Relaxed structures from a DFT study of the reaction O-SiCl3* + N2H4 → O-SiCl2(NHNH2)* + HCl (co-reactant's ligand exchange; following O-H* + SiCl4 → O-SiCl3* + HCl; the grafted Si is bonded to one O of the surface) on α-cristobalite SiO2(101) with 4.9 single silanols per nm²

They can include metastable forms, forms that only their symmetry keeps from distorting, and reference structures, such as a clean host or a free molecule. Many lattices were held, and may come from another functional. Learned potentials proposed many of the starting structures, and made any amorphous part.

A slab (3 Cl, 19 H, 2 N, 64 O and 33 Si atoms), relaxed in r2SCAN+rVV10 with the first 40 atoms held:
121
Lattice="12.8567 0 0 -2.0524 12.6918 0 0 0 25" pbc="T T F"
H 7.08 2.814 6
H 3.353 5.987 6
H -0.375 9.16 6
H 8.755 12.333 6
H 1.73 0.184 6.474
H 10.859 3.357 6.474
H 7.132 6.53 6.474
H 3.405 9.703 6.474
O 5.86 1.102 7.332
O 2.133 4.275 7.332
O 11.262 7.448 7.332
O 7.535 10.621 7.332
Si 6.589 2.542 7.355
Si 2.862 5.715 7.355
Si -0.866 8.888 7.355
Si 8.264 12.061 7.355
Si 2.254 0.294 7.843
O 9.266 0.518 7.774
Si 11.383 3.467 7.843
O 5.539 3.691 7.774
Si 7.656 6.64 7.843
O 1.812 6.864 7.774
Si 3.929 9.813 7.843
O 10.942 10.037 7.774
O 0 2.816 7.898
O 9.129 5.989 7.898
O 5.402 9.162 7.898
O 1.675 12.335 7.898
Si 5.232 0.017 8.345
O 2.383 1.84 8.29
Si 1.505 3.19 8.345
O 11.512 5.013 8.29
Si 10.634 6.363 8.345
O 7.785 8.186 8.29
Si 6.907 9.536 8.345
O 4.058 11.358 8.29
O 7.806 2.577 8.414
O 4.078 5.75 8.414
O 0.351 8.923 8.414
O 9.48 12.096 8.414
Si 9.108 1.722 8.843
Si 1.646 8.065 8.848
Si 10.776 11.236 8.849
O 10.41 2.676 8.867
Si 5.38 4.893 8.854
O 6.68 5.852 8.866
O 2.954 9.017 8.87
O -0.773 12.188 8.868
O 5.252 0.625 9.849
O 1.551 3.826 9.826
O 10.673 7.017 9.819
O 6.923 10.155 9.839
O 8.916 1.138 10.333
O 1.411 7.485 10.337
O 10.543 10.638 10.329
O 5.217 4.315 10.354
O 0.159 2.125 11.249
O 9.248 5.326 11.21
Si 4.63 0.37 11.317
Si 0.923 3.55 11.283
Si 10.024 6.745 11.266
O 5.505 8.505 11.312
Si 6.299 9.914 11.305
O 1.808 11.634 11.292
O -0.124 4.733 11.627
O 8.996 7.931 11.633
O 3.618 1.563 11.704
O 5.3 11.133 11.666
Si 9.485 1.356 11.831
Si 11.091 10.811 11.842
Si 5.727 4.51 11.882
Si 1.942 7.63 11.855
O 10.94 0.695 12.007
O 3.418 6.997 11.984
O -0.301 10.138 11.959
O 7.206 3.9 12.105
O 9.617 2.918 12.21
O -1.593 12.371 12.213
Si 12.481 1.053 12.344
Si 8.753 4.277 12.348
O 5.827 6.076 12.278
O 2.079 9.184 12.3
Si 1.21 10.551 12.333
O 5.803 0.375 12.44
O 2.096 3.589 12.392
O 11.192 6.744 12.387
Si 4.928 7.413 12.366
O 7.473 9.933 12.419
O 8.444 0.61 12.817
Si 3.408 2.738 12.811
O 4.7 3.714 12.838
Si -0.359 5.865 12.759
O 0.929 6.843 12.84
Si 8.79 9.061 12.778
O 10.068 10.049 12.832
Si 5.13 12.302 12.771
O -0.205 1.703 13.822
O 8.982 4.943 13.818
O 1.345 11.188 13.807
O 4.907 8.036 13.869
H 9.889 4.898 14.156
O -0.725 5.165 14.183
O 8.467 8.376 14.215
O 3.078 2.153 14.28
H 5.742 8.116 14.344
O 4.97 11.685 14.278
H 0.426 1.259 14.408
H -0.289 4.33 14.391
H 8.859 7.515 14.395
H 3.672 1.546 14.73
H 2.916 9.27 14.74
H 5.791 11.491 14.742
H 3.586 10.726 14.963
N 2.911 10.068 15.381
Si 1.12 10.924 15.407
Cl -0.835 11.836 15.483
Cl 0.397 9.096 16.12
N 3.54 9.594 16.599
Cl 1.976 12.381 16.655
H 2.901 8.896 16.977
H 3.489 10.384 17.242

A slab (3 Cl, 19 H, 2 N, 64 O and 33 Si atoms), relaxed in r2SCAN+rVV10 with the first 40 atoms held:
121
Lattice="12.8567 0 0 -2.0524 12.6918 0 0 0 25" pbc="T T F"
H 7.08 2.814 6
H 3.353 5.987 6
H -0.375 9.16 6
H 8.755 12.333 6
H 1.73 0.184 6.474
H 10.859 3.357 6.474
H 7.132 6.53 6.474
H 3.405 9.703 6.474
O 5.86 1.102 7.332
O 2.133 4.275 7.332
O 11.262 7.448 7.332
O 7.535 10.621 7.332
Si 6.589 2.542 7.355
Si 2.862 5.715 7.355
Si -0.866 8.888 7.355
Si 8.264 12.061 7.355
Si 2.254 0.294 7.843
O 9.266 0.518 7.774
Si 11.383 3.467 7.843
O 5.539 3.691 7.774
Si 7.656 6.64 7.843
O 1.812 6.864 7.774
Si 3.929 9.813 7.843
O 10.942 10.037 7.774
O 0 2.816 7.898
O 9.129 5.989 7.898
O 5.402 9.162 7.898
O 1.675 12.335 7.898
Si 5.232 0.017 8.345
O 2.383 1.84 8.29
Si 1.505 3.19 8.345
O 11.512 5.013 8.29
Si 10.634 6.363 8.345
O 7.785 8.186 8.29
Si 6.907 9.536 8.345
O 4.058 11.358 8.29
O 7.806 2.577 8.414
O 4.078 5.75 8.414
O 0.351 8.923 8.414
O 9.48 12.096 8.414
Si 1.649 8.066 8.845
Si 10.775 11.238 8.848
Si 9.111 1.721 8.853
O 10.41 2.679 8.864
Si 5.379 4.892 8.859
O 6.68 5.85 8.864
O 2.952 9.022 8.871
O -0.77 12.183 8.87
O 5.218 0.629 9.836
O 1.556 3.836 9.82
O 10.69 7.017 9.815
O 6.9 10.158 9.839
O 1.435 7.478 10.334
O 10.52 10.661 10.336
O 8.963 1.151 10.356
O 5.203 4.334 10.365
O 0.242 2.057 11.219
O 9.246 5.31 11.178
Si 4.655 0.422 11.332
Si 0.933 3.521 11.271
Si 10.029 6.724 11.251
Si 6.315 9.925 11.325
O 5.526 8.51 11.356
O 1.857 11.668 11.422
O -0.166 4.657 11.618
O 9.005 7.914 11.608
O 3.618 1.598 11.693
O 5.311 11.121 11.73
Si 11.086 10.796 11.842
Si 9.502 1.37 11.873
Si 5.713 4.517 11.897
Si 1.951 7.604 11.857
O -0.29 10.143 11.894
O 3.433 7.003 12.029
O 10.977 0.756 12.091
O 7.193 3.904 12.091
O 9.605 2.937 12.254
Si 8.734 4.292 12.339
O 5.832 6.08 12.309
O 2.067 9.162 12.311
Si 1.203 10.526 12.339
O -1.597 12.336 12.293
O 5.895 0.506 12.352
Si 12.532 1.06 12.372
O 2.086 3.599 12.396
O 11.197 6.71 12.373
Si 4.943 7.422 12.406
O 7.527 9.94 12.394
Si -0.366 5.811 12.737
O 8.481 0.593 12.843
Si 3.401 2.749 12.829
O 0.934 6.776 12.796
Si 8.806 9.027 12.769
O 10.112 9.988 12.846
Si 5.132 12.327 12.797
O 4.684 3.735 12.859
O -0.09 1.753 13.827
O 8.942 5.024 13.785
O 4.938 8.044 13.921
O 1.21 11.05 13.895
H 0.817 1.723 14.173
H 9.83 4.945 14.163
O -0.71 5.137 14.179
O 8.473 8.3 14.181
O 3.033 2.117 14.265
H -0.349 4.257 14.346
H 8.699 7.364 14.255
H 5.805 8.234 14.305
O 4.866 11.716 14.276
H 3.727 1.662 14.801
H 3.754 10.704 14.937
H 4.449 12.419 14.885
H 3.426 9.136 15.268
Si 1.37 10.379 15.334
Cl 0.606 8.505 15.423
N 3.167 10.085 15.572
Cl 5.231 0.668 15.926
Cl 0.566 11.428 16.828
N 3.734 10.28 16.904
H 3.666 11.296 17.047
H 3.093 9.842 17.563

A slab (3 Cl, 19 H, 2 N, 64 O and 33 Si atoms), relaxed in r2SCAN+rVV10 with the first 40 atoms held:
121
Lattice="12.8567 0 0 -2.0524 12.6918 0 0 0 25" pbc="T T F"
H 7.08 2.814 6
H 3.353 5.987 6
H -0.375 9.16 6
H 8.755 12.333 6
H 1.73 0.184 6.474
H 10.859 3.357 6.474
H 7.132 6.53 6.474
H 3.405 9.703 6.474
O 5.86 1.102 7.332
O 2.133 4.275 7.332
O 11.262 7.448 7.332
O 7.535 10.621 7.332
Si 6.589 2.542 7.355
Si 2.862 5.715 7.355
Si -0.866 8.888 7.355
Si 8.264 12.061 7.355
Si 2.254 0.294 7.843
O 9.266 0.518 7.774
Si 11.383 3.467 7.843
O 5.539 3.691 7.774
Si 7.656 6.64 7.843
O 1.812 6.864 7.774
Si 3.929 9.813 7.843
O 10.942 10.037 7.774
O 0 2.816 7.898
O 9.129 5.989 7.898
O 5.402 9.162 7.898
O 1.675 12.335 7.898
Si 5.232 0.017 8.345
O 2.383 1.84 8.29
Si 1.505 3.19 8.345
O 11.512 5.013 8.29
Si 10.634 6.363 8.345
O 7.785 8.186 8.29
Si 6.907 9.536 8.345
O 4.058 11.358 8.29
O 7.806 2.577 8.414
O 4.078 5.75 8.414
O 0.351 8.923 8.414
O 9.48 12.096 8.414
Si 1.649 8.066 8.845
Si 10.775 11.238 8.849
Si 9.111 1.722 8.852
O 10.41 2.679 8.864
Si 5.379 4.892 8.859
O 6.68 5.85 8.864
O 2.952 9.022 8.871
O -0.769 12.183 8.871
O 5.213 0.622 9.838
O 1.559 3.84 9.818
O 10.689 7.017 9.815
O 6.9 10.159 9.839
O 1.436 7.477 10.334
O 10.523 10.665 10.338
O 8.96 1.151 10.355
O 5.204 4.332 10.365
O 0.25 2.055 11.208
O 9.244 5.313 11.179
Si 4.659 0.423 11.338
Si 0.936 3.521 11.267
Si 10.029 6.725 11.251
Si 6.314 9.926 11.325
O 5.523 8.512 11.354
O 1.863 11.669 11.448
O -0.168 4.653 11.615
O 9.007 7.917 11.609
O 3.621 1.6 11.697
O 5.312 11.123 11.73
Si 11.087 10.801 11.845
Si 9.504 1.372 11.869
Si 5.714 4.517 11.896
Si 1.951 7.6 11.857
O -0.289 10.147 11.903
O 3.434 7.001 12.031
O 10.98 0.758 12.08
O 7.193 3.903 12.093
O 9.606 2.938 12.251
Si 8.735 4.292 12.34
O 5.835 6.081 12.304
O 2.066 9.157 12.316
O -1.595 12.34 12.298
O 5.905 0.516 12.35
Si 12.534 1.065 12.365
O 2.087 3.601 12.393
O 11.198 6.709 12.371
Si 4.945 7.422 12.404
O 7.526 9.941 12.394
Si 1.204 10.522 12.355
Si -0.367 5.806 12.734
O 8.49 0.592 12.843
Si 3.402 2.751 12.83
O 0.934 6.768 12.794
Si 8.807 9.03 12.769
O 10.11 9.993 12.847
Si 5.138 12.332 12.796
O 4.684 3.738 12.861
O -0.095 1.773 13.814
O 8.946 5.021 13.786
O 4.946 8.043 13.919
O 1.207 11.026 13.918
H 0.808 1.738 14.168
H 9.835 4.943 14.162
O -0.713 5.13 14.175
O 8.474 8.303 14.182
O 3.03 2.121 14.266
H -0.36 4.246 14.336
H 8.703 7.368 14.257
H 5.815 8.228 14.3
O 4.868 11.722 14.275
H 3.721 1.662 14.802
H 3.761 10.695 14.932
H 4.446 12.421 14.884
H 3.464 9.124 15.256
Si 1.388 10.341 15.348
Cl 0.641 8.461 15.433
N 3.191 10.066 15.569
Cl 5.223 0.664 15.927
N 3.769 10.266 16.894
Cl 0.605 11.37 16.868
H 3.681 11.28 17.044
H 3.147 9.81 17.559

A slab (3 Cl, 19 H, 2 N, 64 O and 33 Si atoms), relaxed in r2SCAN+rVV10 with the first 40 atoms held:
121
Lattice="12.8567 0 0 -2.0524 12.6918 0 0 0 25" pbc="T T F"
H 7.08 2.814 6
H 3.353 5.987 6
H -0.375 9.16 6
H 8.755 12.333 6
H 1.73 0.184 6.474
H 10.859 3.357 6.474
H 7.132 6.53 6.474
H 3.405 9.703 6.474
O 5.86 1.102 7.332
O 2.133 4.275 7.332
O 11.262 7.448 7.332
O 7.535 10.621 7.332
Si 6.589 2.542 7.355
Si 2.862 5.715 7.355
Si -0.866 8.888 7.355
Si 8.264 12.061 7.355
Si 2.254 0.294 7.843
O 9.266 0.518 7.774
Si 11.383 3.467 7.843
O 5.539 3.691 7.774
Si 7.656 6.64 7.843
O 1.812 6.864 7.774
Si 3.929 9.813 7.843
O 10.942 10.037 7.774
O 0 2.816 7.898
O 9.129 5.989 7.898
O 5.402 9.162 7.898
O 1.675 12.335 7.898
Si 5.232 0.017 8.345
O 2.383 1.84 8.29
Si 1.505 3.19 8.345
O 11.512 5.013 8.29
Si 10.634 6.363 8.345
O 7.785 8.186 8.29
Si 6.907 9.536 8.345
O 4.058 11.358 8.29
O 7.806 2.577 8.414
O 4.078 5.75 8.414
O 0.351 8.923 8.414
O 9.48 12.096 8.414
Si 9.11 1.722 8.849
Si 1.648 8.064 8.846
Si 10.776 11.237 8.849
O 10.411 2.677 8.865
Si 5.38 4.892 8.853
O 6.68 5.851 8.865
O 2.952 9.02 8.871
O -0.771 12.185 8.87
O 5.24 0.623 9.842
O 1.552 3.826 9.827
O 10.692 7.017 9.815
O 6.893 10.174 9.836
O 8.946 1.147 10.349
O 5.208 4.309 10.349
O 1.425 7.469 10.331
O 10.531 10.656 10.336
O 0.22 2.057 11.223
O 9.281 5.291 11.181
Si 4.651 0.381 11.323
Si 0.929 3.512 11.278
Si 10.046 6.716 11.256
O 5.539 8.483 11.299
Si 6.315 9.906 11.321
O 1.834 11.639 11.356
O -0.146 4.662 11.643
O 9.008 7.892 11.619
O 3.625 1.569 11.693
Si 1.964 7.595 11.847
Si 11.094 10.785 11.845
O 5.294 11.074 11.777
Si 9.494 1.351 11.861
Si 5.74 4.494 11.87
O -0.286 10.127 11.913
O 3.448 6.982 11.978
O 10.961 0.712 12.057
O 7.218 3.878 12.063
O 9.622 2.911 12.256
Si 8.757 4.271 12.335
O 5.86 6.058 12.267
Si 4.963 7.394 12.35
O 2.089 9.153 12.292
Si 1.217 10.515 12.33
O -1.594 12.33 12.289
O 5.855 0.422 12.393
Si 12.51 1.039 12.358
O 2.092 3.563 12.4
O 11.218 6.719 12.372
O 7.524 9.914 12.39
O 8.462 0.587 12.832
Si 3.424 2.737 12.807
O 4.709 3.717 12.837
Si -0.348 5.825 12.755
O 0.958 6.781 12.814
Si 8.81 9.014 12.773
O 10.107 9.985 12.84
Si 5.134 12.299 12.83
O -0.154 1.731 13.821
O 8.951 5.001 13.781
O 4.951 8.014 13.854
O 1.285 11.075 13.859
H 0.721 1.64 14.224
H 9.833 4.922 14.172
O -0.713 5.159 14.194
O 8.483 8.3 14.192
O 3.104 2.121 14.271
H 8.737 7.373 14.285
H 5.784 8.147 14.323
H -0.324 4.299 14.393
O 4.968 11.83 14.375
H 3.552 9.235 14.598
H 4.309 11.121 14.65
H 3.855 1.816 14.805
H 6.467 0.477 15.219
N 3.27 9.925 15.299
Si 1.612 10.406 15.291
Cl 0.362 8.835 15.637
Cl 5.97 1.567 15.802
N 3.904 9.54 16.538
Cl 1.351 11.772 16.757
H 3.279 8.944 17.078
H 4.054 10.388 17.076

A slab (3 Cl, 19 H, 2 N, 64 O and 33 Si atoms), relaxed in r2SCAN+rVV10 with the first 40 atoms held:
121
Lattice="12.8567 0 0 -2.0524 12.6918 0 0 0 25" pbc="T T F"
H 7.08 2.814 6
H 3.353 5.987 6
H -0.375 9.16 6
H 8.755 12.333 6
H 1.73 0.184 6.474
H 10.859 3.357 6.474
H 7.132 6.53 6.474
H 3.405 9.703 6.474
O 5.86 1.102 7.332
O 2.133 4.275 7.332
O 11.262 7.448 7.332
O 7.535 10.621 7.332
Si 6.589 2.542 7.355
Si 2.862 5.715 7.355
Si -0.866 8.888 7.355
Si 8.264 12.061 7.355
Si 2.254 0.294 7.843
O 9.266 0.518 7.774
Si 11.383 3.467 7.843
O 5.539 3.691 7.774
Si 7.656 6.64 7.843
O 1.812 6.864 7.774
Si 3.929 9.813 7.843
O 10.942 10.037 7.774
O 0 2.816 7.898
O 9.129 5.989 7.898
O 5.402 9.162 7.898
O 1.675 12.335 7.898
Si 5.232 0.017 8.345
O 2.383 1.84 8.29
Si 1.505 3.19 8.345
O 11.512 5.013 8.29
Si 10.634 6.363 8.345
O 7.785 8.186 8.29
Si 6.907 9.536 8.345
O 4.058 11.358 8.29
O 7.806 2.577 8.414
O 4.078 5.75 8.414
O 0.351 8.923 8.414
O 9.48 12.096 8.414
Si 10.774 11.243 8.835
Si 9.108 1.717 8.857
O 10.409 2.675 8.865
Si 5.378 4.893 8.858
O 6.682 5.848 8.865
Si 1.649 8.065 8.853
O 2.954 9.019 8.868
O -0.77 12.184 8.871
O 1.55 3.851 9.811
O 10.666 7.006 9.826
O 6.982 10.155 9.832
O 5.232 0.606 9.853
O 10.494 10.673 10.318
O 8.945 1.133 10.355
O 5.193 4.334 10.363
O 1.428 7.5 10.35
O 0.221 2.068 11.189
Si 0.926 3.524 11.254
O 9.283 5.304 11.257
Si 10.052 6.725 11.287
O 5.559 8.495 11.279
Si 6.363 9.899 11.296
Si 4.679 0.366 11.353
O 1.896 11.615 11.429
O -0.17 4.652 11.628
O 5.362 11.115 11.63
O 3.642 1.545 11.73
O 9.039 7.919 11.68
O -0.269 10.166 11.802
Si -1.73 10.835 11.785
Si 9.483 1.325 11.876
Si 5.714 4.515 11.891
Si 1.975 7.614 11.87
O 3.469 7.024 11.969
O 10.971 0.719 12.063
O 7.19 3.888 12.066
Si 12.518 1.068 12.341
O 9.584 2.888 12.263
O 5.831 6.069 12.321
O -1.562 12.369 12.265
O 5.901 0.429 12.41
O 2.099 3.59 12.356
Si 8.729 4.254 12.372
O 11.252 6.737 12.375
Si 4.98 7.44 12.371
O 2.058 9.153 12.373
O 7.536 9.898 12.417
Si 1.195 10.514 12.381
Si -0.328 5.814 12.741
Si 3.403 2.741 12.805
O 0.999 6.732 12.813
Si 8.872 9.076 12.801
O 10.16 10.069 12.839
Si 5.149 12.228 12.785
O 8.484 0.522 12.858
O 4.693 3.713 12.853
O -0.131 1.772 13.795
O 8.875 4.913 13.85
O 5.135 8.054 13.863
O 1.099 11.123 13.877
H 4.949 8.989 14.021
H 0.764 1.724 14.169
H 9.772 4.971 14.205
O -0.695 5.168 14.193
O 4.927 11.406 14.165
O 2.98 2.167 14.259
O 8.845 8.477 14.308
H -0.353 4.285 14.378
H 8.178 7.812 14.511
H 11.499 8.194 14.496
N -0.485 8.712 14.593
H -1.451 10.439 14.628
H 3.567 1.569 14.75
H 4.277 11.752 14.799
H 0.135 8.197 15.213
N -0.778 9.965 15.235
Si 0.814 11.166 15.467
Cl 2.478 12.568 15.862
H -1.247 9.852 16.139
Cl -0.577 12.503 16.25
Cl 1.63 9.705 16.689

A slab (3 Cl, 19 H, 2 N, 64 O and 33 Si atoms), relaxed in r2SCAN+rVV10 with the first 40 atoms held:
121
Lattice="12.8567 0 0 -2.0524 12.6918 0 0 0 25" pbc="T T F"
H 7.08 2.814 6
H 3.353 5.987 6
H -0.375 9.16 6
H 8.755 12.333 6
H 1.73 0.184 6.474
H 10.859 3.357 6.474
H 7.132 6.53 6.474
H 3.405 9.703 6.474
O 5.86 1.102 7.332
O 2.133 4.275 7.332
O 11.262 7.448 7.332
O 7.535 10.621 7.332
Si 6.589 2.542 7.355
Si 2.862 5.715 7.355
Si -0.866 8.888 7.355
Si 8.264 12.061 7.355
Si 2.254 0.294 7.843
O 9.266 0.518 7.774
Si 11.383 3.467 7.843
O 5.539 3.691 7.774
Si 7.656 6.64 7.843
O 1.812 6.864 7.774
Si 3.929 9.813 7.843
O 10.942 10.037 7.774
O 0 2.816 7.898
O 9.129 5.989 7.898
O 5.402 9.162 7.898
O 1.675 12.335 7.898
Si 5.232 0.017 8.345
O 2.383 1.84 8.29
Si 1.505 3.19 8.345
O 11.512 5.013 8.29
Si 10.634 6.363 8.345
O 7.785 8.186 8.29
Si 6.907 9.536 8.345
O 4.058 11.358 8.29
O 7.806 2.577 8.414
O 4.078 5.75 8.414
O 0.351 8.923 8.414
O 9.48 12.096 8.414
Si 10.775 11.242 8.838
Si 9.108 1.718 8.857
O 10.409 2.675 8.864
Si 5.378 4.893 8.858
O 6.681 5.848 8.865
Si 1.649 8.065 8.851
O 2.953 9.02 8.87
O -0.769 12.184 8.871
O 5.231 0.616 9.849
O 1.559 3.85 9.809
O 10.651 7.01 9.825
O 6.97 10.164 9.825
O 1.428 7.496 10.348
O 10.516 10.672 10.328
O 8.946 1.136 10.356
O 5.19 4.337 10.364
O 0.185 2.11 11.199
Si 0.914 3.556 11.249
Si 4.655 0.394 11.341
O 9.27 5.329 11.282
Si 10.04 6.75 11.295
O 5.533 8.518 11.276
Si 6.342 9.921 11.286
O 1.832 11.655 11.394
O -0.151 4.719 11.588
O 5.337 11.138 11.608
O 3.631 1.586 11.708
O 9.035 7.952 11.685
Si 11.097 10.856 11.814
Si 9.466 1.342 11.882
Si 5.706 4.53 11.892
Si 1.967 7.63 11.867
O -0.303 10.157 11.909
O 3.454 7.038 11.995
O 10.952 0.736 12.089
O 7.178 3.901 12.076
Si 12.5 1.097 12.35
O 9.569 2.906 12.261
O 5.822 6.089 12.308
O 2.049 9.182 12.339
O -1.577 12.398 12.254
O 5.86 0.424 12.415
O 2.081 3.616 12.358
Si 8.715 4.273 12.39
O 11.249 6.769 12.373
Si 4.973 7.458 12.374
O 7.515 9.932 12.399
Si 1.196 10.55 12.375
Si -0.343 5.834 12.746
Si 3.386 2.766 12.8
O 0.96 6.804 12.833
Si 8.836 9.097 12.818
Si 5.124 12.239 12.776
O 8.449 0.545 12.851
O 4.675 3.739 12.856
O 10.128 10.091 12.864
H -0.543 8.66 13.724
O -0.134 1.797 13.803
O 8.843 4.914 13.873
O 5.143 8.071 13.864
O 1.152 11.128 13.882
H 4.972 9.009 14.024
O 4.911 11.401 14.148
H 0.763 1.751 14.172
O 2.959 2.173 14.243
H 9.731 5.042 14.23
O -0.69 5.114 14.159
H -0.401 4.199 14.272
O 8.738 8.512 14.317
H 8.029 7.893 14.521
H 3.552 1.587 14.743
N -0.452 8.574 14.733
H -1.423 10.317 14.728
H 4.287 11.757 14.802
H 0.515 8.328 14.935
N -0.671 9.897 15.283
Si 0.869 11.172 15.476
Cl 2.486 12.635 15.849
H -1.085 9.761 16.207
Cl -0.565 12.466 16.251
Cl 1.778 9.738 16.664

A slab (3 Cl, 19 H, 2 N, 64 O and 33 Si atoms), relaxed in r2SCAN+rVV10 with the first 40 atoms held:
121
Lattice="12.8567 0 0 -2.0524 12.6918 0 0 0 25" pbc="T T F"
H 7.08 2.814 6
H 3.353 5.987 6
H -0.375 9.16 6
H 8.755 12.333 6
H 1.73 0.184 6.474
H 10.859 3.357 6.474
H 7.132 6.53 6.474
H 3.405 9.703 6.474
O 5.86 1.102 7.332
O 2.133 4.275 7.332
O 11.262 7.448 7.332
O 7.535 10.621 7.332
Si 6.589 2.542 7.355
Si 2.862 5.715 7.355
Si -0.866 8.888 7.355
Si 8.264 12.061 7.355
Si 2.254 0.294 7.843
O 9.266 0.518 7.774
Si 11.383 3.467 7.843
O 5.539 3.691 7.774
Si 7.656 6.64 7.843
O 1.812 6.864 7.774
Si 3.929 9.813 7.843
O 10.942 10.037 7.774
O 0 2.816 7.898
O 9.129 5.989 7.898
O 5.402 9.162 7.898
O 1.675 12.335 7.898
Si 5.232 0.017 8.345
O 2.383 1.84 8.29
Si 1.505 3.19 8.345
O 11.512 5.013 8.29
Si 10.634 6.363 8.345
O 7.785 8.186 8.29
Si 6.907 9.536 8.345
O 4.058 11.358 8.29
O 7.806 2.577 8.414
O 4.078 5.75 8.414
O 0.351 8.923 8.414
O 9.48 12.096 8.414
Si 10.774 11.241 8.836
Si 9.107 1.717 8.855
O 10.407 2.676 8.867
Si 5.376 4.893 8.853
O 6.683 5.844 8.867
Si 1.651 8.067 8.85
O 2.956 9.021 8.867
O -0.771 12.185 8.87
O 1.524 3.851 9.815
O 10.659 6.991 9.833
O 6.994 10.174 9.821
O 5.245 0.611 9.851
O 8.932 1.126 10.349
O 1.456 7.499 10.348
O 10.512 10.655 10.317
O 5.172 4.329 10.353
O 0.243 2.077 11.239
Si 0.942 3.536 11.284
O 9.339 5.297 11.337
Si 10.104 6.723 11.322
O 5.661 8.454 11.263
Si 6.405 9.89 11.289
Si 4.701 0.362 11.352
O 1.911 11.616 11.416
O 5.36 11.062 11.645
O 3.67 1.538 11.741
O -0.142 4.658 11.704
O 9.08 7.906 11.726
O -0.233 10.148 11.793
Si -1.694 10.822 11.777
Si 9.497 1.283 11.862
Si 5.736 4.481 11.864
O 3.541 7.039 11.931
Si 2.043 7.625 11.851
O 10.985 0.675 12.002
O 7.209 3.823 11.969
O -1.531 12.358 12.238
Si 12.52 1.04 12.344
O 9.588 2.841 12.285
O 2.155 3.603 12.341
O 5.886 6.027 12.316
O 2.124 9.166 12.348
O 5.927 0.405 12.407
Si 8.73 4.205 12.357
O 11.328 6.755 12.374
Si 5.055 7.412 12.35
O 7.59 9.927 12.393
Si 1.23 10.506 12.37
Si 3.432 2.736 12.813
Si -0.244 5.856 12.793
O 1.093 6.753 12.814
Si 8.907 9.091 12.815
O 10.214 10.056 12.849
Si 5.163 12.192 12.788
O 8.51 0.471 12.851
O 4.743 3.687 12.862
O -0.231 1.674 13.83
O 8.869 4.874 13.839
O 5.226 8.024 13.846
O 1.134 11.105 13.871
H 4.98 8.944 14.012
H 0.652 1.794 14.208
O 4.94 11.39 14.179
O 3.008 2.176 14.268
O -0.421 5.33 14.315
O 8.823 8.539 14.338
H 11.702 4.73 14.482
H -1.28 8.137 14.511
H 8.441 4.424 14.572
H 8.047 8.019 14.57
N -0.418 8.672 14.602
H -1.406 10.387 14.617
H 3.577 1.553 14.749
H 4.275 11.735 14.799
H 0.207 8.168 15.226
N -0.729 9.927 15.232
Si 0.843 11.144 15.46
Cl 2.5 12.567 15.853
H -1.199 9.817 16.135
Cl -0.552 12.469 16.247
Cl 1.679 9.7 16.69

A slab (3 Cl, 19 H, 2 N, 64 O and 33 Si atoms), relaxed in r2SCAN+rVV10 with the first 40 atoms held:
121
Lattice="12.8567 0 0 -2.0524 12.6918 0 0 0 25" pbc="T T F"
H 7.08 2.814 6
H 3.353 5.987 6
H -0.375 9.16 6
H 8.755 12.333 6
H 1.73 0.184 6.474
H 10.859 3.357 6.474
H 7.132 6.53 6.474
H 3.405 9.703 6.474
O 5.86 1.102 7.332
O 2.133 4.275 7.332
O 11.262 7.448 7.332
O 7.535 10.621 7.332
Si 6.589 2.542 7.355
Si 2.862 5.715 7.355
Si -0.866 8.888 7.355
Si 8.264 12.061 7.355
Si 2.254 0.294 7.843
O 9.266 0.518 7.774
Si 11.383 3.467 7.843
O 5.539 3.691 7.774
Si 7.656 6.64 7.843
O 1.812 6.864 7.774
Si 3.929 9.813 7.843
O 10.942 10.037 7.774
O 0 2.816 7.898
O 9.129 5.989 7.898
O 5.402 9.162 7.898
O 1.675 12.335 7.898
Si 5.232 0.017 8.345
O 2.383 1.84 8.29
Si 1.505 3.19 8.345
O 11.512 5.013 8.29
Si 10.634 6.363 8.345
O 7.785 8.186 8.29
Si 6.907 9.536 8.345
O 4.058 11.358 8.29
O 7.806 2.577 8.414
O 4.078 5.75 8.414
O 0.351 8.923 8.414
O 9.48 12.096 8.414
Si 5.373 4.893 8.849
Si 1.654 8.065 8.848
Si 10.775 11.235 8.848
Si 9.109 1.724 8.854
O 10.413 2.675 8.866
O 6.682 5.842 8.868
O 2.952 9.027 8.866
O -0.774 12.187 8.87
O 5.269 0.638 9.839
O 1.493 3.832 9.827
O 10.705 6.989 9.827
O 6.938 10.181 9.823
O 5.123 4.318 10.337
O 1.489 7.469 10.337
O 10.528 10.628 10.324
O 8.945 1.184 10.372
O 9.275 5.282 11.208
O 5.535 8.464 11.217
Si 4.635 0.393 11.301
O 0.17 2.128 11.315
Si 0.894 3.583 11.304
Si 10.058 6.702 11.273
Si 6.305 9.889 11.274
O 1.745 11.695 11.257
O 9.004 7.889 11.584
O 3.636 1.603 11.669
O -0.14 4.75 11.713
O 5.276 11.075 11.652
Si 5.694 4.493 11.84
Si 11.057 10.785 11.842
Si 9.424 1.361 11.909
O 7.163 3.838 11.925
Si 1.985 7.679 11.863
O -0.318 10.146 11.965
O 3.458 7.07 12.106
O 10.904 0.764 12.156
O 5.841 6.05 12.248
O 2.107 9.259 12.215
O -1.654 12.343 12.231
Si 8.657 4.299 12.336
Si 1.198 10.58 12.28
O 5.793 0.348 12.427
Si 12.473 1.055 12.397
O 9.511 2.912 12.391
O 2.113 3.634 12.362
O 11.191 6.723 12.419
Si 5.008 7.43 12.357
O 7.479 9.89 12.385
Si 8.78 8.995 12.744
O 8.38 0.555 12.839
Si 3.401 2.763 12.776
Si -0.319 5.913 12.85
O 0.932 6.944 12.823
O 10.055 9.993 12.834
Si 5.086 12.209 12.796
O 4.706 3.714 12.859
O 8.723 5.097 13.742
O 5.22 8.118 13.82
O 1.318 11.228 13.777
O -0.158 1.626 13.905
H 6.134 8.134 14.143
O 8.444 8.235 14.145
H 0.757 1.819 14.16
O 2.986 2.129 14.216
H 8.683 7.295 14.169
H 10.557 2.898 14.291
O -0.399 5.35 14.343
H 4.812 10.591 14.315
O 4.941 11.545 14.265
H 3.548 1.468 14.636
H 8.914 4.585 14.586
H 11.842 4.625 14.626
N 10.814 3.303 15.188
Si 1.27 10.825 15.327
H 11.319 2.584 15.699
Cl 2.526 9.293 15.721
N 9.6 3.697 15.844
Cl -0.616 10.32 15.851
H 9.097 2.898 16.226
Cl 1.847 12.457 16.399
H 9.848 4.312 16.611
